Calculated properties

- amorphous InGaZnO4 (cooled at 270 K/ps), Zn atom (with a share of the trapped electrons; neighbours O at 1.85, 2.08 and 2.13 Å; nearest metal In at 2.53 Å; 4.87 Å from the defect) at interstitial H (charge -1; as a hydroxyl; nearest metals Zn at 2.1 Å, Ga at 2.3 Å, Ga at 2.5 Å, In at 2.9 Å and In at 3.2 Å): DFT-r2SCAN (remark: not checked against measurements; a learned potential made the glass; metals trap two of the electrons, and in HSE06 such forms are almost never as stable as charge +1; includes a lasting rearrangement of the glass; without the cell's charged background, about 0.2 eV higher per unit of positive charge; with the core hole its sign may differ) Zn 1s BE shift (initial state only) vs. mean Zn BE of the defect-free film 1.11 eV, initial-state contribution to the Zn 1s binding energy shift, referenced to the same atom with no defect present 0.81 eV